{"formula": "tetragonal ordered Cs0.5Li0.5I (100) surface", "sg": "#129", "case": "11.0 Å film", "xc": "rev-vdW-DF2", "surface energy [J/m^2]": 0.19}
{"formula": "Sr2Ga3", "sg": "Cmcm", "case": "(001) surface, 4.3 Å film", "xc": "r²SCAN", "surface energy [J/m^2]": 0.76}